Computed values

1. In$_{6}$AlAs$_{6}$Bi (space group R3m): DFT-PBEsol lowest ω$_{opt}$(Γ) (< 0 if imaginary) 17.53 cm-1
2. AlIn$_{7}$N$_{4}$P$_{4}$ (space group P3m1): DFT-PBEsol lowest ω$_{opt}$(Γ) (< 0 if imaginary) 26.16 cm-1